Computed values

LaLuAl2O6 (#121); DFT (r2SCAN); mean atomic volume: 10.4 Å³/atom
Ta3VO10 (#6), under 4 GPa; DFT (PBEsol); lattice constant a: 6.081 angstrom; lattice parameter b: 3.705 angstrom; unit-cell edge length c: 7.130 angstrom; ρ_calc: 7.802 g/cm³; mean nearest-neighbor separation: 1.895 angstrom; shortest bond length from O to its first coordination sphere: 1.820 angstrom
Li2ZrTeO6 (#146), biaxially strained by +0.8% in the (0001) plane; LDA+SOC; electron band mass: 0.81 m_e
TiTaRuCo (#99), biaxially strained by +3% in the (110) plane; DFT (PBE) (remark: doubtful); D(E) averaged from about 0.2 eV below to about 0.2 eV above EF: 0.729 states/eV per atom; largest local spin magnetic moment μ_spin: 1.321 μ_B; strain energy per atom: 23.74 meV/atom